r2SCAN+rVV10 run on TeSe4 (space group Cc) finished: formation energy = 0.11 eV per atom